{"compound": "dehydrated a-SiO2 (strained, exposed Si sites, 1.4 free OH nm⁻²)", "system": "surface Si atom (bonded to 4 O, and to N of the adsorbate; 1.5 Å below the adsorbate-free surface's top heavy atom) beside intact adsorbed SiH2(NEt2)2, coverage 0.69 per nm²", "method": "r2SCAN+rVV10", "remark": "one small patch, and a learned potential made the glass; the surface is metastable, as it has a lower form; at best metastable, as a reacted form is lower", "shortest Si–O bond length [angstrom]": 1.72, "length of the longest silicon–oxygen bond [angstrom]": 1.74, "length of the Si-N bond to the adsorbed species [angstrom]": 1.94}